First-principles data

[optB88-vdW//rev-vdW-DF2] transfer of an hfac ligand from adsorbed IrO(hfac) to the Ir(211) surface to leave adsorbed IrO, hfac: hexafluoroacetylacetonate (remark: the same calculation in rev-vdW-DF2 missed its lab check; the saddle is mainly another motion than the bond's breaking): activation energy (E_a) relative to the adsorbed reactant state = 0.52 eV
[RPBE//rev-vdW-DF2] CH3Cl* decomposition to CH3* + Cl* over Mo/N-terminated β-Mo2N(001): activation energy (E_a) relative to the adsorbed reactant state = 0.44 eV, apparent activation barrier, referenced to the gas-phase reactant = 0.32 eV
[optB88-vdW//rev-vdW-DF2] MoI2* dissociation to MoI* + I* at the (110) surface of molybdenum (remark: the same calculation in rev-vdW-DF2 missed its lab check; a bond is so stretched that an adsorbate may be little more than its pieces): activation energy (E_a) relative to the adsorbed reactant state = 0.40 eV
[RPBE//rev-vdW-DF2] decomposition of adsorbed CHCHCCHCH to adsorbed CHCHCCH and adsorbed CH on the Cu(111) surface: activation energy (E_a) relative to the adsorbed reactant state = 2.10 eV
[optB88-vdW//rev-vdW-DF2] CH2CO* dissociation to CH2C* + O* at the (110) surface of tungsten (remark: the same calculation in rev-vdW-DF2 missed its lab check): activation energy (E_a) relative to the adsorbed reactant state = 0.33 eV, apparent activation barrier, referenced to the gas-phase reactant = -2.59 eV
[RPBE//rev-vdW-DF2] elementary step Ti(NH)Br* → TiBr* + NH* on TiN(100) with mixed N/Ti termination (remark: the saddle has no imaginary mode on a rigid slab): activation energy (E_a) relative to the adsorbed reactant state = 2.46 eV
[optB88-vdW//rev-vdW-DF2] surface reaction SiBr3Cl(ads) → SiBr3(ads) + Cl(ads) on C49-TiSi2(021) with Si termination (lattice parameters a < c < b) (remark: the same calculation in rev-vdW-DF2 missed its lab check): activation energy (E_a) relative to the adsorbed reactant state = 0.56 eV, apparent activation barrier, referenced to the gas-phase reactant = 0.01 eV
[RPBE//rev-vdW-DF2] Al(Me-amd)(CH3)2* dissociation into Al(Me-amd)(CH3)* and CH3* on Al/Co-terminated CoAl(110), Me-amd: N,N'-dimethylacetamidinate (remark: a bond is so stretched that an adsorbate may be little more than its pieces): activation energy (E_a) relative to the adsorbed reactant state = 0.23 eV
[r²SCAN+rVV10//rev-vdW-DF2] Ta(NH)Br3* → TaNBr3* + H* on the N-terminated ε-TaN(10-11) surface (remark: the same calculation in rev-vdW-DF2 missed its lab check): activation energy (E_a) relative to the adsorbed reactant state = 0.61 eV
[rev-vdW-DF2] reaction Ru(CH2CHCH2)2(cod)* → Ru(CH2CHCH2)2* + cod* on Ru(0001), cod: 1,5-cyclooctadiene (remark: this method missed its lab check; it probably has a faster way to split; only an estimate, as no saddle converged): activation energy (E_a) relative to the adsorbed reactant state = 1.65 eV, apparent activation barrier, referenced to the gas-phase reactant = 0.19 eV
[rev-vdW-DF2] RuCl* + * → Ru* + Cl* on Al-terminated RuAl(100), with * a surface site (remark: this method missed its lab check): activation energy (E_a) relative to the adsorbed reactant state = 0.56 eV
[rev-vdW-DF2] CHCHC* dissociation to CCHC* + H* on CH3C/Rh(111) with 4.0 CH3C species/nm², 1.01 nm² surface supercell (remark: this method missed its lab check on clean surfaces' barriers): activation energy (E_a) relative to the adsorbed reactant state = 0.68 eV, reverse activation energy relative to the separately adsorbed products = 0.61 eV, ΔΔE_TS (covered − clean, each vs. gas phase) = 0.15 eV
[r²SCAN+rVV10//rev-vdW-DF2] surface reaction HI* → H* + I* on the Si-terminated MnP-type RhSi(011) surface (axes b < a < c) (remark: the same calculation in rev-vdW-DF2 missed its lab check; the saddle is mainly another motion than the bond's breaking): activation energy (E_a) relative to the adsorbed reactant state = 0.19 eV, apparent activation barrier, referenced to the gas-phase reactant = -0.32 eV
[optB88-vdW//rev-vdW-DF2] TaHF4* → TaF4* + H* on the Al-terminated Al3Ta(110) surface (remark: the same calculation in rev-vdW-DF2 missed its lab check): activation energy (E_a) relative to the adsorbed reactant state = 0.33 eV
[rev-vdW-DF2] decomposition of adsorbed CH2CCH to adsorbed CH2C and adsorbed CH on the Co(0001) surface (remark: this method missed its lab check): activation energy (E_a) relative to the adsorbed reactant state = 1.04 eV
[RPBE//rev-vdW-DF2] the reaction HCHO* → HCO* + H* on Co/Si-terminated CoSi2(110): activation energy (E_a) relative to the adsorbed reactant state = 0.96 eV, apparent activation barrier, referenced to the gas-phase reactant = -0.37 eV